Formula; Case; Method; Remark; Reaction energy to the adsorbed products, relative to the separated reactants [eV]
clean TiN(100); "reaction [C4H7O]* + Mo(CO)6 → [C4H7O]Mo(CO)5* + CO at a full inhibitor layer of butanal (bound by butanal → C4H7O* + ½ H2; 5.6 per nm²), 1.78 nm² cell"; optB88-vdW//r2SCAN+rVV10; not checked against measurements; 1.65